{"compound": "GaAlN2", "space_group": "C222", "system": "under -0.5% of biaxial strain in the (110) plane ({100} on the underlying cubic axes)", "method": "PBE+D3(BJ)", "calculated widest gap near the Fermi level [eV]": 2.689, "calculated gap between filled and empty levels [eV]": 2.689}
{"compound": "Sb4Se3Te3", "space_group": "Pm", "system": "2D slab, 1 layer", "method": "HSE06 hybrid DFT", "remark": "doubtful", "electron affinity [eV]": 4.6}